First-principles data

| crystal | case | functional | remark | result |
|---|---|---|---|---|
| indium zinc oxide (amorphous, 1 In per 2 Zn) | O atom (bonded to 1 In and 3 Zn; 3.57 Å from the defect) at an O vacancy (charge +2; the missing O was bonded to 2 In and 2 Zn; nearest metals Zn at 1.9 Å, In at 1.9 Å, Zn at 2.0 Å, In at 2.5 Å and Zn at 3.0 Å) | DFT (r2SCAN) | such values missed their lab check; a learned potential made the glass | ¹⁷O C_Q -1.96 MHz; EFG tensor asymmetry 0.56 |
| the reaction Ni(cyclo[CCHCHCHCH])(CH2CHCH2)* → Ni(CH2CHCH2)* + cyclo[CCHCHCHCH]* on Ni/Si-terminated NiSi(010) (axes b < a < c) | - | r²SCAN+rVV10//rev-vdW-DF2 | this method puts whole depositions too far uphill; an adsorbate's ring lies on the surface, and has nearly left its metal | reaction energy at infinite separation of the adsorbed species -0.87 eV |
| reaction 0.7234 W(s) + H2O2(g) → 0.04255 W17O47(s) + H2(g) | - | RPBE//rev-vdW-DF2 | not checked against measurements | electronic energy of reaction -4.19 eV; ΔG_rxn (200 °C, each gas at 1 bar) -4.08 eV; ΔG_rxn (300 °C, each gas at 1 bar) -4.02 eV; ΔG_rxn (400 °C, each gas at 1 bar) -3.96 eV |
| HI* → H* + I* on Si-terminated tetragonal WSi2(112) with 4.8 preadsorbed Cl atoms per nm² | slab cell with a surface area of 1.24 nm² | rev-vdW-DF2 | - | TS I···H distance (bond cleavage) 1.87 Å; ν‡ (magnitude of the imaginary frequency, fixed slab) 549 cm⁻¹; net Bader charge of the adsorbate at the transition state -0.14 e; ΔE_ZPE‡ for the forward reaction -0.08 eV |
| second intermediate in the aqueous cleavage of the Sn-O bond of Sn(OH)3-OSn(OH)3 (a cluster model of SnO2) by HO2⁻ (keeping its O-O bond) | 3 further explicit waters, etchant at 1 mol/L, a path on which the metal first binds the new group; at this point: with the bond whole and a new group other than water on the metal | ωB97M-V/SMD//B3LYP-D4 | - | Wiberg bond order (WBO) of the tin–oxygen bond to the leaving group 0.39 |
| rock salt-type ZnO:Li,Al (4.17% Li, 4.17% Al, relative to all cations) | fully relaxed Zn44Li2Al2O48 supercell, one special quasi-random structure | DFT-LDA | not checked against measurements | a-axis length 4.198 Å |
| P solute atom at a CSL interface of Cu(111) and Ti(0001) | one impurity atom per 0.66 nm² at the lowest-energy interstitial site, commensurate at 4:3 surface unit cells, relative rotation 30°, Ti slab under -0.6% and -0.6% strain | DFT (r2SCAN) | not checked against measurements; an idealized interface, with no sites tried inside the Ti | solute segregation energy, referenced to a substitutional site in bulk Cu (negative values favour segregation) -0.14 eV |
| hydroxylated anatase TiO2(001) at a terminal OH coverage of 4.7 nm⁻² | surface O atom (bonded to Ti; accepting 2 H bonds from O; 0.2 Å below the adsorbate-free surface's top heavy atom) beside reacted 1,3-dimethylimidazol-2-ylidene (turned into C5H9N2 (with H from the slab, with no bond to the surface)), surface concentration Γ = 0.78 nm⁻² | r²SCAN ΔSCF on r²SCAN+rVV10 geometries | the real surface's full reconstruction is left out; other products may be lower | O 1s core ionization energy (relative to the vacuum level of the surface with no adsorbate, calibrated using one experimental peak) 535.08 eV; binding energy offset of the oxygen 1s photoemission peak from the substrate's own peak -0.57 eV; initial-state O 1s chemical shift referenced to the substrate signal -0.84 eV; ΔBE_final(O 1s) vs. substrate peak 0.27 eV |
| otherwise clean Ge(001)-2×1, strained by +1.5% in its plane | reaction SiH2Cl* → SiH2* + Cl* (decomposition of an adsorbed fragment; the group's Cl moves to a surface Ge atom that is three or more bonds from its site, and its Si atom bonds to a surface Ge atom that is two bonds from its site) at the two atoms of one dimer (Ge-SiH2Cl and Ge-Cl), 2.64 nm² cell | HSE06-D3(BJ)//r²SCAN+rVV10 | r2SCAN+rVV10 missed its lab check on barriers; a state with two lone dangling bonds may have a lower, spin-polarized form; may be too high, as neighbouring dimers tilt alike at a saddle | reaction barrier 1.13 eV; Ea,rev 0.67 eV |
| polar orthorhombic (Pca21) HfO2 with C on 3.12% of the anion sites and compensating vacancies on 3.12% of the O sites | stress-free, Hf32C2O60 cell, single domain, axis 1 the long one and 3 along the polarization as counted from fluorite | r²SCAN+rVV10 | not checked against measurements | piezoelectric strain constant d33 -2.1 pm/V; piezoelectric strain constant d31 -2.2 pm/V; piezoelectric strain constant d32 -1.3 pm/V; piezoelectric strain constant d15 -0.4 pm/V; piezoelectric strain constant d24 7.8 pm/V; effective piezoelectric coefficient d33,f of a clamped film along c -3.19 pm/V |
| bare GaN(10-10) surface | F atom (bonded to Ga of the surface; F-surface Ga 1.74 Å) of reacted NF3 (split into N2 (with N from the slab, on Ga) and 3 × F (on Ga)), surface concentration Γ = 1.01 nm⁻² | r²SCAN ΔSCF on r²SCAN+rVV10 geometries | its lab check passed, but had no case like this; other products may be lower | F 1s core ionization energy (relative to the vacuum level of the surface with no adsorbate, calibrated using one experimental peak) 689.04 eV |
| CuAu-type In0.5Ga0.5As | Sn–vacancy defect pair (SnIn–VIn), alternating In and Ga (001) planes (real alloy largely random), charge state -2 | DFT (r2SCAN) | - | Bader partial charge q on one arsenic atom lying 1.4 Å from the defect center -0.47 e; avg. Bader charge (2 As sites, 3.0 Å from defect center) -0.52 e; avg. Bader charge (2 As sites, 3.4 Å from defect center) -0.69 e; avg. Bader charge (2 Ga sites, 3.5 Å from defect center) 0.64 e; avg. Bader charge (2 Ga sites, 3.6 Å from defect center) 0.63 e; Bader partial charge q on one arsenic atom lying 4.0 Å from the defect center -0.54 e |